DFT results

Crystal & Case & Functional & Remark & Result \\
\hline
α-quartz SiO2(0001) with 9.7 F per nm², after adsorbing 1.4 HF per nm² & reaction HF(g) → HF(surface, split or whole), 1.44 nm² cell & r2SCAN+rVV10 & not checked against measurements; a rebuilt layer, which a real surface needn't reach & mean energy of reaction for building up this coverage from zero -0.56 eV; mean differential reaction energy over the coverage step from 0.7 per nm² to this coverage -0.61 eV \\
initially unpassivated 4H-SiC(11-20) with 3.7 nm⁻² adsorbed O & reaction H2O(g) → O(surface) + H2(g), A = 1.07 nm² per surface cell & RPBE//r2SCAN+rVV10 & r2SCAN+rVV10 missed its lab check on metals; a lower structure may exist; a rebuilt layer, which a real surface needn't reach & mean energy of reaction for building up this coverage from zero -1.37 eV \\
OH/NH-terminated β-Si3N4(0001) (6.0/6.0 per nm²) after swapping 0.7 OH per nm² for Br & reaction OH(surface) + HBr(g) → Br(surface) + H2O(g), A = 1.50 nm² per surface cell & rev-vdW-DF2//r2SCAN+rVV10 & not checked against measurements; the starting surface has a lower form & mean energy of reaction for building up this coverage from zero 0.36 eV \\
pristine rutile SnO2(110) after substitution of 2 Br for each of 4.7 O/nm² & reaction O(surface) + 2 HBr(g) → 2 Br(surface) + H2O(g), A = 1.29 nm² per surface cell & RPBE//r2SCAN+rVV10 & not checked against measurements; sensitive to the slab's thickness & mean energy of reaction for building up this coverage from zero -0.44 eV; mean differential reaction energy over the coverage step from 3.1 per nm² to this coverage 0.93 eV \\
originally bare cubic-phase TaN(100) in which 2.6 N per nm² were replaced by 3 Cl apiece & reaction N(surface) + 3/2 Cl2(g) → 3 Cl(surface) + 1/2 N2(g), A = 0.77 nm² per surface cell & RPBE//r2SCAN+rVV10 & not checked against measurements; r2SCAN+rVV10's magnetism here may be an artefact; the starting surface has a lower form & mean energy of reaction for building up this coverage from zero -5.08 eV \\
Si(111):H with one H on every top-layer Si atom, after uptake of 1.7 HCl per nm² & reaction HCl(g) → HCl(surface, split or whole), A = 1.15 nm² per surface cell & (RPA+rSE)@PBEsol//r2SCAN+rVV10 & r2SCAN+rVV10 missed its lab check on metals; a rebuilt layer, which a real surface needn't reach & mean energy of reaction for building up this coverage from zero -0.55 eV \\